Simulation summary

At the DFT (LDA) level, BiZnCaSb in I4/mmm, No. 139 (+1% (100) biaxial strain, out-of-plane dimension fixed) shows a N(E) within ~0.2 eV of EF of 0.175 states/eV per atom. At the DFT-PBEsol level, Ti5C4O in R-3m shows a N(E) within ~0.2 eV of EF of 0.392 states/eV per atom, a Hill shear modulus of 172.9 GPa, a Young's modulus (Voigt–Reuss–Hill average) of 422.4 GPa, an elastic constant C11 of 497.1 GPa, an elastic constant C12 of 124.1 GPa and an elastic constant C13 of 144.1 GPa. At the DFT (LDA) level, AlRuZr4C2 in P-6m2, No. 187 (pressure: 12 GPa) shows a N(E) within ~0.2 eV of EF of 0.604 states/eV per atom. At the DFT-r2SCAN level, aluminum diboride (AlB2) in P6/mmm, No. 191 (+2% uniaxial strain parallel to [11-20]) shows a N(E) within ~0.2 eV of EF of 0.116 states/eV per atom, an elastic strain energy of 5.998 meV per atom and a uniaxial normal stress (compression negative) of 11.21 GPa. At the DFT-HSE06 level, Pt7Rh2 in Fmmm, No. 69 shows a N(E) within ~0.2 eV of EF of 1.398 states/eV per atom. According to DFT-PBEsol, AlPd3 in Fm-3m, No. 225 has a N(E) within ~0.2 eV of EF of 0.387 states/eV per atom, a mean carrier speed at the Fermi energy of 6.233 10⁵ m/s and a relative energy vs. the Pm-3m polymorph of 37.48 meV per atom. According to BEEF-vdW, RuTi in Imma, No. 74 has a N(E) within ~0.2 eV of EF of 0.802 states/eV per atom and a mean carrier speed at the Fermi energy of 3.878 10⁵ m/s. According to DFT-r2SCAN, Cu3AsSSe3 in Cm, No. 8 has a N(E) within ~0.2 eV of EF of 0.259 states/eV per atom. At the r²SCAN+SOC level, PtNi2 in P-3m1, No. 164 (with the lattice vectors of Ir2Pt) shows a N(E) within ~0.2 eV of EF of 1.284 states/eV per atom, a maximum spin magnetic moment on a single atom of 0.930 Bohr magnetons and a maximum on-site orbital magnetic moment (absolute value) of 0.071 Bohr magnetons. At the DFT-r2SCAN level, PbPt7 in Fm-3m, No. 225 shows a N(E) within ~0.2 eV of EF of 1.111 states/eV per atom, a Hill shear modulus of 43.47 GPa, a Young's modulus (Voigt–Reuss–Hill average) of 122.7 GPa, an elastic constant C11 of 279.8 GPa, an elastic constant C12 of 205.1 GPa and an elastic constant C44 of 48.10 GPa. At the DFT-PBEsol level, AuCa2Ge2 in C2/m, No. 12 shows a N(E) within ~0.2 eV of EF of 0.296 states/eV per atom. At the DFT-r2SCAN level, CrPd3 in I4/mmm (-2.4% biaxial strain in the (001) plane) shows a N(E) within ~0.2 eV of EF of 1.215 states/eV per atom, an electron spin polarization in an energy window around EF of 61.95 % and a maximum spin magnetic moment on a single atom of 3.506 Bohr magnetons. According to DFT (LDA), 6R-TaSe2 in R3m has a N(E) within ~0.2 eV of EF of 0.583 states/eV per atom. According to DFT (LDA), Al3NiCo in Imm2, No. 44 (under biaxial strain of +0.5% in the (100) plane) has a N(E) within ~0.2 eV of EF of 0.633 states/eV per atom. According to DFT-PBEsol, Ir3Fe in Pm-3m, No. 221 (with the lattice vectors of UIr3) has a N(E) within ~0.2 eV of EF of 1.193 states/eV per atom, a mean carrier speed at the Fermi energy of 3.015 10⁵ m/s, an electron spin polarization in an energy window around EF of 29.15 %, a Hill shear modulus of 92.20 GPa, a Young's modulus (Voigt–Reuss–Hill average) of 221.2 GPa and an elastic constant C11 of 217.3 GPa. According to DFT-r2SCAN, NiPt2Si2 in P3m1, No. 156 has a N(E) within ~0.2 eV of EF of 0.611 states/eV per atom. According to OFR2, TaSrO2 in C2/m, No. 12 (with the lattice vectors of CaTaO2) has a N(E) within ~0.2 eV of EF of 0.369 states/eV per atom. At the DFT-r2SCAN level, Ni2Cu2TiLa in P-3m1, No. 164 shows a N(E) within ~0.2 eV of EF of 0.645 states/eV per atom. At the DFT-r2SCAN level, SnBaS3 in Pm-3m, No. 221 (pressure: 12 GPa) shows a N(E) within ~0.2 eV of EF of 0.294 states/eV per atom, a Hill shear modulus of 52.46 GPa, a Young's modulus (Voigt–Reuss–Hill average) of 136.5 GPa, an elastic constant C11 of 217.9 GPa, an elastic constant C12 of 62.25 GPa and an elastic constant C44 of 40.09 GPa. At the DFT-r2SCAN level, TaTi5Sb2 in P-4m2, No. 115 (+1% uniaxial strain parallel to [001]) (remark: doubtful: the average over energy may be far from the value at the Fermi level itself, and can even change the other way) shows a N(E) within ~0.2 eV of EF of 1.484 states/eV per atom. According to DFT-HSE06, BiPd2Te in P-6m2, No. 187 (-2.4% uniaxial strain parallel to [1-100]) has a N(E) within ~0.2 eV of EF of 0.380 states/eV per atom, a mean carrier speed at the Fermi energy of 6.608 10⁵ m/s, an elastic strain energy of 1.778 meV per atom and a uniaxial normal stress (compression negative) of -1.267 GPa. In experiments on MnS2 (Pa-3), the ordered moment is 5 μB (for Mn, 4.2 K). According to r²SCAN+rVV10, MnS2 in R-3m has a N(E) within ~0.2 eV of EF of 0.098 states/eV per atom, an electron spin polarization in an energy window around EF of 53.67 % and a maximum spin magnetic moment on a single atom of 3.100 Bohr magnetons. According to LAK, AlNi4 in I4/m, No. 87 has a N(E) within ~0.2 eV of EF of 1.385 states/eV per atom. According to WC, Co5W4Nb in P4/mmm, No. 123 has a N(E) within ~0.2 eV of EF of 1.277 states/eV per atom.